Crystal & Symmetry & Case & Theory & Remark & Result \\
\hline
(10-11) 3R-CaSi$_2$ surface & No. 166 & t$_{film}$ = 9.7 Å & DFT-PBEsol & - & density of states within about 0.2 eV of the Fermi level 0.533 states/eV per atom \\
HfTiGe2 & Pmma & - & rev-vdW-DF2 & doubtful: it includes the strain energy of another functional's geometry & formation energy -0.47 eV/atom \\
(11-20) α-GeTe surface & No. 160 & t$_{film}$ = 10.4 Å & DFT-PBE & doubtful: it includes the strain energy of another functional's geometry & surface energy 0.25 J/m2 \\
rhombohedral TaNbW$_5$Mo intermetallic & No. 160 & V$_{\mathrm{W}}^{0}$ defect (next to 1 Mo, 1 Nb, 3 Ta and 9 W), cell size N$_{atoms}$ = 32 & LAK & - & density of states within about 0.4 eV of the Fermi level 0.511 states/eV per atom \\
(0 0 1) trirutile-type MgTa$_2$O$_6$ surface & - & t$_{film}$ = 18.5 Å & DFT (LDA) & doubtful: it includes the strain energy of another functional's geometry & surface energy 2.47 J/m2 \\
monoclinic In$_2$Sn intermetallic & No. 12 & (0 1 0)-oriented surface, t$_{film}$ = 6.7 Å & DFT-PBEsol & - & density of states within about 0.2 eV of the Fermi level 0.513 states/eV per atom \\
monoclinic vanadium tungsten silicide VW$_2$Si$_6$ & No. 12 & - & MACE-MPA-0 (machine-learned potential) & - & bulk modulus 258 GPa \\
(0 1 0) orthorhombic tungsten molybdenum silicide WMoSi$_4$ surface & No. 65 & t$_{film}$ = 11.7 Å & DFT-PBE & - & density of states within about 0.2 eV of the Fermi level 0.420 states/eV per atom \\
trigonal In$_3$Al$_3$P$_3$SbAs$_2$ & No. 157 & - & DFT (LDA) & - & electron effective mass 0.11 m_e \\
(0 1 0) orthorhombic titanium silicide TiSi surface & No. 65 & t$_{film}$ = 6.2 Å & DFT-r2SCAN & - & surface energy 1.14 J/m2 \\
trigonal titanium tungsten molybdenum sulfide Ti$_2$WMoS$_8$ & No. 156 & - & DFT-r2SCAN & doubtful & density of states within about 0.4 eV of the Fermi level 0.151 states/eV per atom \\
monoclinic Sb$_4$SeS$_5$ & No. 8 & two-dimensional structure, 3L & PBE+D3(BJ) & - & cleavage energy 0.36 J/m2 \\
trigonal titanium molybdenum nitride TiMoN$_2$ & No. 156 & V$_{\mathrm{Mo}}^{0}$ defect (site 2 of 2), 32 atoms per supercell, pure elements as reference & r2SCAN+rVV10 & doubtful: it includes the strain energy of another functional's geometry & formation energy 1.13 eV \\
HfGeO4 & I41/a & - & DFT-PBE & - & formation energy -2.60 eV/atom \\
monoclinic HfZrTaVTe$_8$ & No. 10 & - & LAK & doubtful: it includes the strain energy of another functional's geometry & energy of mixing from HfZrTa2Te8 and HfZrV2Te8 in the P2/m structure -24.24 meV/atom \\
orthorhombic Sn$_3$GeO$_8$ & No. 47 & - & HSEsol & - & computed widest gap near the Fermi level 2.521 eV; computed gap between filled and empty levels 2.521 eV \\